First-principles data

With HSE06 hybrid DFT, we obtain for Be2Hg9MgS6Te6 (Cm) a formation energy referenced to the R3m phases of BeHg3S2Te2 and MgHg3S2Te2 of -6.220 meV atom⁻¹.